First-principles data

At the GFN1-xTB (tight binding) level, ordered Si₀.₇₅Ge₀.₂₅ in C2/m, no. 12 shows a mean atomic volume of 22.6 Å3/atom.
At the PET-MAD-S 1.6 (machine-learned potential) level, ordered AlAs₀.₅Sb₀.₅ in P4̄m2, no. 115 (remark: without LO-TO splitting) shows an ω_max(Γ) of 358 cm-1.
According to DFT-PBEsol, CuZrGe in P6₃/mmc, no. 194 has a mean atomic volume of 16.0 Å3/atom.
At the DFT-PBEsol level, Y₃SeS₂ in P3̄m1, no. 164 shows a mean atomic volume of 21.2 Å3/atom.
Experimentally, BaTe (Fm-3m) at ambient pressure has a density of 5.13 g/cm³ (298 K). At the DFT-r2SCAN level, CsCl-type BaTe (at p = 1.5 GPa) shows a lattice constant a of 4.185 angstrom, a crystallographic density D_x of 6.000 g/cm³, a mean nearest-neighbour distance of 3.625 angstrom, a shortest Te–neighbor distance in the first coordination shell of 3.625 angstrom, a distance from tellurium to the furthest atom in its first coordination sphere of 3.625 angstrom and a ΔV/V of -3.925 %.
At the HISS level, Al₂Pt₃PdZr₂ in P3m1, no. 156 (cell parameters taken from Zr₂PdNi₃Al₂) shows a DOS within ~0.2 eV of E_F of 0.384 states/eV per atom.
At the MACE-MPA-0 (machine-learned potential) level, Ag₄CaP₂ in R3̄m, no. 166 shows a heat of formation of -0.24 eV atom⁻¹.
At the DFT-HSE06 level, ordered Cd₀.₂₅Zn₀.₇₅Se₀.₅Te₀.₅ in R3m, no. 160 (+1.5% [112̄0] uniaxial strain) shows a mean atomic volume of 27.7 Å3/atom.
According to DFT-r2SCAN, Hg₄BeSe₅ in I4̄, no. 82 has a frequency of the lowest Γ-point optical mode (negative values denote imaginary frequencies) of 22.97 cm-1.
At the r²SCAN+D3(BJ) level, SnPtTe₃S in P3m1, no. 156 (+1% [112̄0] uniaxial strain) shows a lattice constant a of 3.997 angstrom, a c of 11.29 angstrom, a crystallographic density D_x of 7.689 g/cm³, a mean nearest-neighbour distance of 2.725 angstrom, a shortest S–neighbor distance in the first coordination shell of 2.702 angstrom and a distance from sulfur to the furthest atom in its first coordination sphere of 2.708 angstrom.
According to r²SCAN+SOC, Cu₂PdSr in R3̄m, no. 166 (remark: doubtful: it includes the strain energy of another functional's geometry) has a heat of formation of -0.25 eV atom⁻¹.
According to DFT-PBEsol, AlMgPSe in R3m, no. 160 has an orientationally averaged effective hole mass (harmonic average) of 0.375 mₑ, a G_VRH of 26.62 GPa, a Young's modulus (Voigt–Reuss–Hill average) of 70.21 GPa, a c11 of 109.4 GPa and a c12 of 44.34 GPa.